First-principles data

CaMg2Cl6, sheet; PW91 (remark: doubtful: it includes the strain energy of another functional's geometry); E_form -2.11 eV/atom
Ga1 Ge1 Sb1 Te4, nanosheet; LDA (remark: doubtful: it includes the strain energy of another functional's geometry); E_form -0.07 eV/atom
Co1 Pt2 Si6 [P-3m1, No. 164]; RPBE (remark: doubtful: it includes the strain energy of another functional's geometry); E_form -0.37 eV/atom
C1 N1 Zr2 [Fd-3m, No. 227]; GGA-PBEsol; E_form -1.50 eV/atom
MoSiC2 [P3m1]; LDA; E_form 0.18 eV/atom
Al2 Ca1 [P6/mmm, No. 191], P6/mmm before relaxation; PET-MAD-S 1.6 (machine-learned potential); E_form -0.28 eV/atom; vs experiment: Al2 Ca1 (Fd-3m): formation enthalpy = -100 kJ/mol
copper antimony diselenide [P2_1/m, No. 11]; rev-vdW-DF2 (remark: doubtful: it includes the strain energy of another functional's geometry); E_form -0.16 eV/atom; vs experiment: CuSbSe2 (Pnma): formation enthalpy = -98.5 kJ/mol (298 K, EMF)
Bi1 K1 O6 Zr2 [Pmm2, No. 25]; RPBE (remark: doubtful: it includes the strain energy of another functional's geometry); E_form -2.45 eV/atom
W2NbC3 [P-3m1]; PBE+rVV10L (remark: doubtful: it includes the strain energy of another functional's geometry); E_form -0.08 eV/atom
ordered In0.8Al0.2Sb [Imm2, No. 44]; GGA-PBE (remark: doubtful: it includes the strain energy of another functional's geometry); E_form -0.13 eV/atom
ordered Ge0.125Si0.875 [Cm, No. 8]; GGA-PBEsol; E_form 0.02 eV/atom
η-AuSn4 [Ccce, No. 68]; LDA; E_form -0.09 eV/atom; vs experiment: AuSn4 (η, Aea2): formation enthalpy = -38.7 kJ/mol (273 K)